First-principles data

Formula & Space group & System & Theory & Remark & Result \\
\hline
Fe2Ni9Si & P4/mmm & - & r²SCAN & - & density of states within about 0.4 eV of the Fermi level 0.578 states/eV per atom; spin polarisation near the Fermi level -50.51 %; largest spin moment on one atom 3.213 μB; orbital moment of the most magnetic element 0.036 μB \\
AlAg$_2$SbSe$_4$ & Cmme, no. 67 & - & r²SCAN & - & density of states within about 0.4 eV of the Fermi level 0.155 states/eV per atom \\
Li$_8$AuCu & I4$_1$/a, no. 88 & +1% biaxial strain in the (001) plane, other dimensions held & HSE12s & - & density of states within about 0.4 eV of the Fermi level 0.339 states/eV per atom \\
Pt$_5$FeCr$_6$ & Immm, no. 71 & on the lattice of Cr6FeCo5 & r²SCAN & doubtful: a control may not isolate what it is meant to, or may not be quite as described & density of states within about 0.4 eV of the Fermi level 1.008 states/eV per atom; spin polarisation near the Fermi level 28.92 %; largest spin moment on one atom 1.185 μB \\
Ta$_2$WS$_2$Se$_2$Te$_2$ & P3m1, no. 156 & - & rVV10 & - & density of states within about 0.4 eV of the Fermi level 0.616 states/eV per atom \\
La2AsSe & Pmmn & - & r²SCAN & - & density of states within about 0.4 eV of the Fermi level 0.420 states/eV per atom \\
SnPdZr & Pnma, no. 62 & - & r²SCAN & doubtful: it relaxed to a cell whose proportions differ from the given one's by over 8% & density of states within about 0.4 eV of the Fermi level 0.372 states/eV per atom \\
MnP2 & P6/mmm & - & r2SCAN+SOC & not the ground state & density of states within about 0.4 eV of the Fermi level 0.678 states/eV per atom; largest spin moment on one atom 3.646 μB; largest orbital moment on one atom, in size 0.008 μB \\